DFT results

Calculations on the (0001) facet of Li2TlMgSbSe4 (No. 186) with r2SCAN+rVV10 yield a surface energy σ of 0.30 J/m^2.
Calculations on the (107) facet of V3WRe4OsAl (No. 139) with r²SCAN yield a surface energy σ of 3.61 J/m^2.
With r²SCAN, we obtain for the (100) facet of Ag2PbMgS4 (No. 82) (remark: may be polar) a surface energy σ of 0.52 J/m^2.
With r2SCAN+rVV10, we obtain for the (12-32) surface of Tl3AsSe3 (R3m) (remark: perhaps lowered by a distortion) a surface energy σ of 0.28 J/m^2.
With r²SCAN, we obtain for the (10-10) facet of Hf5Sb3As (No. 193) a surface energy σ of 1.17 J/m^2.
With r²SCAN, we obtain for the (11-1) facet of RbCu2TaS4 (No. 12) a surface energy σ of 0.27 J/m^2.
With LDA, we obtain for the (111) facet of LaPd3S4 (No. 223) a surface energy σ of 1.05 J/m^2.
With r²SCAN, we obtain for the (116) facet of GaAl2N3 (No. 119) a surface energy σ of 2.35 J/m^2.